Calculated properties

Pt4GeV (space group P-6m2) | AM05 | N(E) within ~0.2 eV of EF 0.951 states/eV per atom | degree of spin polarisation around EF 25.65 % | maximum local spin moment 0.802 Bohr magnetons
Sr2MnFeO6 (space group P4/mmm) | LDA | N(E) within ~0.2 eV of EF 0.363 states/eV per atom | degree of spin polarisation around EF 36.02 % | maximum local spin moment 2.656 Bohr magnetons
monoclinic titanium(II) oxide, +2% biaxial strain in the (001) plane, other dimensions held | LDA (remark: doubtful) | N(E) within ~0.2 eV of EF 0.421 states/eV per atom
B2 ZnPd (space group Pm-3m) | LDA | N(E) within ~0.2 eV of EF 0.397 states/eV per atom | mean magnitude of the group velocity on the Fermi surface 6.989 10⁵ m/s